Computed values

Formula	System	Method	Remark	Result
free-standing (110) slab of polar orthorhombic (Pca21) Hf0.5Zr0.5O2 with 8 cation layers	c is the polar axis, cation planes alternate between Hf and Zr, in-plane strain -3% (biaxial), nothing adsorbed	r2SCAN+rVV10	not checked against measurements; it may have no barrier to the lower form; only metastable	ECoN in cation layer 1 from the surface (mean of both sides) 5.4; ECoN in cation layer 2 from the surface (mean of both sides) 6.7; ECoN in cation layer 3 from the surface (mean of both sides) 6.9; ECoN in cation layer 4 from the surface (mean of both sides) 6.8
a free-standing (111) film of 2 cation layers cut from monoclinic (P21/c) ZrO2	with 4 × (O replaced by 2 F) on each face per 49 Å² cell	r2SCAN+rVV10	not checked against measurements	ECoN in cation layer 1 from the surface (mean of both sides) 6.2
free-standing (-111) slab of monoclinic (P21/c) HfO2 with 5 cation layers	44 Å² surface cell, 2 O swapped for NH on each of the top and bottom faces	r2SCAN+rVV10	not checked against measurements	ECoN in cation layer 1 from the surface (mean of both sides) 6.0; ECoN in cation layer 2 from the surface (mean of both sides) 6.8; ECoN in cation layer 3 from the surface (mean of both sides) 6.7